With PBEsol on r²SCAN geometries, we obtain for one impact of a neutral 25 eV Ar atom on Si(111), with one H on each top Si atom, after 5.2 exchanges per nm² of H for Br (incident along the normal, on a line that passes 0.73 Å from Br 2.2 Å above the top and 0.72 Å from Si at the top, slab at 0 K, at the moment of the greatest force on the projectile) (remark: not checked against measurements; one trajectory, not a mean) a potential energy (relative to the slab at rest and the projectile far away) of 13.97 eV.